formula  space group  system  functional  result
trigonal BiPbTl  P3m1  -  r²SCAN+rVV10  crystal density 11.18 g cm⁻³; E_coh 2.60 eV atom⁻¹; DOS at EF 0.465 per eV per atom
cubic InRh2Sc  Fm-3m  -  r²SCAN  ΔEf -0.93 eV atom⁻¹
monoclinic HfSe3Tl2  P21/m  -  HSE  calculated E_gap 1.03 eV
hexagonal GaPt2Ti  P63/mmc  -  r²SCAN+rVV10  ΔEf -0.89 eV atom⁻¹
tetragonal AsCd2I2Li  I-4m2  -  r²SCAN+rVV10  crystal density 4.74 g cm⁻³; E_hull (compound itself excluded from the hull) 26 meV/atom; E_coh 2.38 eV atom⁻¹
monoclinic Li2NaNbSe4  C2/m  -  r²SCAN+rVV10  calculated E_gap 1.09 eV
tetragonal Au2Pb3Tl  P-4m2  -  r²SCAN  crystal density 12.07 g cm⁻³; E_hull (compound itself excluded from the hull) 37 meV/atom; E_coh 2.95 eV atom⁻¹; DOS at EF 0.47 per eV per atom
NbH3  Pm-3n  -  a learned potential, harmonic, on a structure that the potential relaxed and DFT didn't  wavenumber of the lowest-lying q = 0 optical phonon computed with an ML potential (negative for an unstable mode) 193 cm^-1; highest Γ-point phonon frequency without LO-TO splitting (machine-learning potential) 1378 cm^-1; lowest cell-doubling zone-boundary phonon frequency (MLIP, imaginary modes shown as negative) -143 cm^-1; MLIP minimum phonon frequency ω_min (negative if imaginary, otherwise 0) -143 cm^-1; highest phonon frequency from a machine-learned interatomic potential 1378 cm^-1
tetragonal GeHgTe4Tl2  I-42m  -  r²SCAN+rVV10  magnetic moment 0.00 μB per atom
hexagonal H6Th2Zr  P-62m  -  r²SCAN  magnetic moment 0.00 μB per atom
Ti2PbC  P63/mmc  -  a learned potential, at 300 K with vibrations, on a structure that the potential relaxed and DFT didn't  V(300 K) from an ML potential including phonons 15.40 Å³/atom
Sr2Y2P3H  R-3m  temperature: 300  self-consistent phonons (a learned potential corrected by r²SCAN, on DFT's structure as the potential relaxed it when warm)  lowest static phonon frequency in the supercell at room temperature (SCPH, r2SCAN-corrected potential) 25 cm^-1; static ω of the softest cell-doubling phonon (T = 300 K, SCPH, r²SCAN-corrected ML potential) 25 cm^-1; static frequency of the lowest-lying zone-centre optic mode at room temperature by SCPH with an interatomic potential corrected to the r2SCAN level 60 cm^-1; σ^A (300 K, SCPH, r²SCAN-corrected ML potential) 0.21; SCPH atomic volume at room temperature using an r2SCAN-corrected potential 24.85 Å³/atom; F_vib(300 K, SCPH, r2SCAN-corrected MLIP) -4.2 meV/atom